formula & system & functional & remark & energy relative to 0.5 rutile TiO2 + 0.5 rutile SnO2 [meV per formula unit] \\
\hline
a (100) superlattice of rutile TiO2 and SnO2 & 1 and 1 cation planes in turn, stress-free & HSE06 on r²SCAN+rVV10 geometries & not checked against measurements & 51.0 \\